Computed values

Compound  Symmetry  Case  Theory  Remark  Result
ZnCd5O6  #164  neutral O monovacancy (V_{O}) (site 1 of 3), 36-atom cell  DFT (LDA)  -  calculated gap between filled and empty levels 0.000 eV
In2Ga3As5  F222  Sn substituting for Ga (site 1 of 2), 1 in 9  DFT-PBEsol  -  calculated gap between filled and empty levels 0.000 eV
ordered W0.25Mo0.75Te2  #25  neutral Mo monovacancy (V_{Mo}) (site 2 of 3), 24-atom cell  DFT (LDA)  doubtful: the cell isn't fully relaxed  calculated gap between filled and empty levels 0.000 eV
ordered Hf0.5Ti0.5O2  #26  N atom occupying an O lattice site (N_{O}) (next to 2 Ti), 6.25% N  PBE0  -  calculated gap between filled and empty levels 3.227 eV; net spin moment of the cell 1 μB; largest spin moment on one atom 0.611 μB
ordered Sn0.5Si0.5O2  #65  N atom occupying an O lattice site (N_{O}) (3-fold site), 1 in 16  mBJ  -  calculated gap between filled and empty levels 3.548 eV
PdTe2  #205  P atom occupying a Te lattice site (P_{Te}), 1 in 16  DFT (LDA)  -  calculated gap between filled and empty levels 0.000 eV
MnVSr3O8  #160  -  hybrid DFT (HSE06)  -  calculated gap between filled and empty levels 3.428 eV; largest spin moment on one atom 1.781 μB
ZnHg2Cd3Te6  #156  In atom occupying a Hg lattice site (In_{Hg}) (site 2 of 2), 25% In  DFT-PBE  -  calculated gap between filled and empty levels 0.000 eV
TiSi2O6  #5  vanadium atom occupying a Ti lattice site, 1 in 4  PBE+U  -  calculated gap between filled and empty levels 2.169 eV
ordered W0.5Mo0.5Se1.75Te0.25  #6  neutral Mo monovacancy (V_{Mo}) (next to 5 Se and 1 Te), 24-atom cell  PBE0  -  calculated gap between filled and empty levels 0.711 eV
TiLi8O6  #185  neutral O monovacancy (V_{O}) (next to 6 Li and 1 Ti), 30-atom cell  hybrid DFT (HSE06)  -  calculated gap between filled and empty levels 2.768 eV
ordered Si0.5Ge0.5  #25  neutral Si monovacancy (V_{Si}) (next to 3 Ge and 1 Si), 32-atom cell  AM05  -  calculated gap between filled and empty levels 0.000 eV